DFT results

r²SCAN+rVV10 run on Sr3Sn2N2 (P21/m) finished: L* (CIELAB colour) = 63, a* value = 3, b* coordinate in CIELAB colour space = -1, C* value in CIELAB color space = 3
r²SCAN+U run on Rb4CoO4 (P42/nmc) finished: mean Bader effective charge Q_B of Rb = 0.83 e, mean Bader effective charge Q_B of Co = 1.65 e, mean Bader effective charge Q_B of O = -1.24 e
r²SCAN+U run on TiMnBi2O6 (R3) finished: in-plane (ab) electron effective mass = 1.6 m_e, conduction-band effective mass along c = 1.1 m_e
r²SCAN+rVV10 run on C14H12Cl2N2O (P-1) finished: mean Bader effective charge Q_B of C = 0.24 e, mean Bader effective charge Q_B of H = 0.07 e, mean Bader effective charge Q_B of O = -1.22 e, mean Bader effective charge Q_B of N = -1.29 e, mean Bader effective charge Q_B of Cl = -0.25 e